DFT results

crystal	space group	case	theory	result
monoclinic Zn3(BO3)(PO4) (zinc borate phosphate)	Cm, no. 8	(010) surface plane, top layer a half-occupied layer of Zn, then BO2	r²SCAN	surface energy 0.8 J m-2
LiNbO3-type zinc metastannate	R3c, no. 161	aluminum replacing tin, at the chemical potential limit most favorable to the defect	r²SCAN with HSE06 band edges	formation energy ΔE_f with the Fermi level at the center of the bandgap 1.75 eV